Computed values

RPBE//rev-vdW-DF2 run on Ni(CH3N(CH3)CH2CHN(CH3)CH3)/NiSi2(111) (Si-terminated) (remark: the same calculation in rev-vdW-DF2 missed its lab check) finished: formation energy (reference phases: Ni(s), CH4(g), NH3(g), H2(g)) = 7.22 eV
scalar-relativistic r2SCAN run on isolated neutral Ti–Bi atom pair, lowest-lying state found, rV(r)/(Z_1Z_2) in atomic units (remark: not checked against measurements) finished: screening function of the repulsive pair potential at 0.7 Å = 0.0209, screening function of the repulsive pair potential at 0.8 Å = 0.0145, screening function of the repulsive pair potential at 0.9 Å = 0.0104, screening function of the repulsive pair potential at 1 Å = 0.00761
r2SCAN+rVV10 run on oxygen-deficient Al-doped rutile TiO2 (4 Ti-site Al and 2 O vacancies in 8 f.u.), relaxed to zero stress, lowest-energy configuration sampled, SG P1 (remark: not checked against measurements; the rutile cell is probably only metastable) finished: oxygen character of the valence-band-edge states = 0.98, fraction of Ti character at the bottom of the conduction band = 0.90, fraction of O character at the bottom of the conduction band = 0.08
RPBE run on Σ35 (513)[11-2] symmetric tilt grain boundary in fcc Rh (remark: not checked against measurements) finished: work of separation, W_sep = 3.26 J m-2
PBEsol + non-self-consistent spin-orbit coupling on rescaled r2SCAN geometries run on Nb (No. 229), freestanding 1.16-nm-thick (100)-oriented thin film, 7 ML thick finished: DOS at EF = 1.09 states/(eV atom)
rev-vdW-DF2//r2SCAN+rVV10 run on Cl-covered Si(001)-2×1, reaction GeH4(g) + Cl* → H* + GeH3Cl(g) (exchange with a surface group; the two bonds swap partners) at a surface Ge atom next to Si, 2.36 nm² cell (remark: not checked against measurements) finished: Ea from the adsorbed state = 1.29 eV, ETS relative to separated reactants = 1.16 eV, reverse activation energy from the adsorbed products = 1.06 eV, overall energy barrier including desorption (largest rise from any state to a later one) = 1.29 eV
r2SCAN+rVV10//rev-vdW-DF2 run on the reaction HCOOH* → HCO* + OH* on Ru(0001) precovered with 1.3 (EtCp) per nm², 1.59 nm² cell (remark: the same calculation in rev-vdW-DF2 missed its lab check on clean surfaces' barriers; any barrier to entering the layer is left out) finished: saddle-point energy with respect to the gaseous reactant = -0.78 eV
r2SCAN+rVV10 run on organosilicate glass (SiCOH) with CH3/Si = 2/3 (Si27C18O45H54 model), reaction Si-O + HCl → Si-Cl + H-O of one molecule with one Si-O bond, for one 1.63 Å Si–O bond selected for low transition-state energy, attacked Si coordinated by 3 O and 1 C, leaving O by 2 Si, Si–O–Si angle 140° (remark: the glass is a bond-switching model) finished: change in zero-point energy on forming the prereaction complex from the gas-phase molecule and the empty glass = 0.05 eV, reaction-energy zero-point correction ΔZPE (free gas and pristine glass as reference) = 0.13 eV
CCSD(T)//ωB97X-D3(BJ) run on the gas-phase dissociative electron attachment e⁻ + GaBr3(CO) → GaBr3⁻ + CO (remark: not checked against measurements) finished: 0 K thermochemical threshold energy = -1.73 eV
r2SCAN+rVV10 run on clean W(110) surface, reaction Hf(NMe2)4 → Hf(NMe2)3* + NMe2* (Hf(NMe2)4 = tetrakis(dimethylamido)hafnium) at a full inhibitor layer of pyridine (bound by pyridine → C5H4N* + ½ H2; 4.7 per nm²), supercell area of 1.48 nm² (remark: not checked against measurements; the inhibitors move aside, over an unknown barrier) finished: E(adsorbed products) − E(separated reactants) = 1.28 eV
r²SCAN run on amorphous InGaZnO4 of low density (5.53 g/cm³), O atom (neighbours Ga at 1.91 Å (which has 4 O), Zn at 1.98 Å (4 O), Zn at 2.06 Å (4 O), In at 2.27 Å (5 O); 2.33 Å from the defect) at an O vacancy (charge +2; the missing O was bonded to 1 Ga and 2 Zn; nearest metals Zn at 2.2 Å, Ga at 2.3 Å, Zn at 2.5 Å, Zn at 3.1 Å and Ga at 3.7 Å) (remark: not checked against measurements; a learned potential made the glass; without the cell's charged background, about 0.2 eV higher per unit of positive charge; with the core hole its sign may differ) finished: initial-state O 1s core-level binding energy shift relative to the O average in the defect-free film = 1.09 eV, initial-state O 1s core-level binding energy shift relative to the same atom in the defect-free structure = 1.21 eV
r²SCAN run on amorphous InGaZnO_x (In/Ga/Zn molar ratio 2/3/1), In atom (with a share of the trapped electrons; neighbours O at 2.07, 2.14, 2.16 and 2.21 Å; nearest metal Ga at 2.68 Å; 2.1 Å from the defect) at an O vacancy holding one H (charge -1; as H on metal; the missing O was bonded to 1 In and 2 Ga; nearest metals Ga at 1.8 Å, Ga at 1.8 Å, In at 2.1 Å, Ga at 3.6 Å and Ga at 3.6 Å) (remark: not checked against measurements; a learned potential made the glass; it may ionize in a larger cell; metals trap two of the electrons, and in HSE06 such forms are almost never as stable as charge +1; without the cell's charged background, about 0.2 eV higher per unit of positive charge; with the core hole its sign may differ) finished: initial-state In 1s core-level binding energy shift relative to the In average in the defect-free film = -0.11 eV, initial-state In 1s core-level binding energy shift relative to the same atom in the defect-free structure = 0.20 eV
r²SCAN run on NiSi (No. 62), N interstitial migration, rate-limiting transition state for 3D diffusion, N with 2 Si and 2 Ni neighbors finished: shortest N-Si interatomic distance = 1.66 Å, shortest N-Ni interatomic distance = 2.02 Å, d(N–nearest ideal Si site) = 1.32 Å, jump length of N = 1.89 Å
PBEsol run on the Σ9 (5 5 11)/(1 1 13)[1-10] asymmetric tilt grain boundary in fcc Cu (remark: not checked against measurements; may depend on the cell's size) finished: work of separation, W_sep = 3.15 J m-2
r²SCAN run on amorphous InGaZnO_x (In/Ga/Zn molar ratio 3/2/1), O atom (bonded to 3 In and 1 Ga; 2.72 Å from the defect) at interstitial H (charge -1; as H on metal; nearest metals Ga at 1.8 Å, In at 2.0 Å, Zn at 2.4 Å, In at 2.5 Å and Ga at 2.8 Å) (remark: such values missed their lab check; a learned potential made the glass; usually not the lowest form at this charge; includes a lasting rearrangement of the glass; the sign means little, as η is near 1) finished: ¹⁷O quadrupole coupling constant (C_Q) = 2.41 MHz, quadrupolar asymmetry parameter ηQ = 0.92
r²SCAN run on amorphous InGaZnO_x (In/Ga/Zn molar ratio 4/2/3), In atom (bonded to 6 O at 2.06 to 2.32 Å), melt-quench model no. 3, without defects (remark: such values missed their lab check, which had only other elements; a learned potential made the glass) finished: ¹¹⁵In NMR quadrupolar coupling parameter C_Q = -298 MHz, quadrupolar asymmetry parameter ηQ = 0.48